Calculated properties

DFT (PBE) predicts that a 2D slab of TaSeS has a D(E) averaged from about 0.2 eV below to about 0.2 eV above EF of 0.769 states/eV per atom.
DFT (PBEsol) predicts that CaAl2Ge2 in No. 164 has a D(E) averaged from about 0.2 eV below to about 0.2 eV above EF of 0.122 states/eV per atom, a Drude ħω_p (rms average over x, y and z) of 2.022 eV, a ρ × λ (directional average) of 63.71 10⁻¹⁶ Ω m², a product of resistivity and electron mean free path in the ab plane of 54.95 10⁻¹⁶ Ω m² and a product of resistivity and electron mean free path along the c direction of 93.50 10⁻¹⁶ Ω m².
DFT (PBE) predicts that fluorite-type NiSi2 (+5.4% [001]/[110] shear strain) has a D(E) averaged from about 0.2 eV below to about 0.2 eV above EF of 0.313 states/eV per atom, a Fermi velocity averaged over the Fermi surface of 6.375 10⁵ m/s, an E_strained − E_unstrained of 8.322 meV atom⁻¹ and a shear stress of 3.759 GPa.
TPSS predicts that PbSiGe2 in Pmm2 (-1.6% uniaxial strain along [100]) has a D(E) averaged from about 0.2 eV below to about 0.2 eV above EF of 0.079 states/eV per atom.